DFT results

We ran r²SCAN on BaSr2Ca2F10 (No. 139) and found that its rms displacement along one axis at 0 K (Ba) is 0.036 Å, its rms displacement along one axis at 0 K (Sr) is 0.039 Å, its rms displacement along one axis at 0 K (Ca) is 0.049 Å and its rms displacement along one axis at 0 K (F) is 0.064 Å.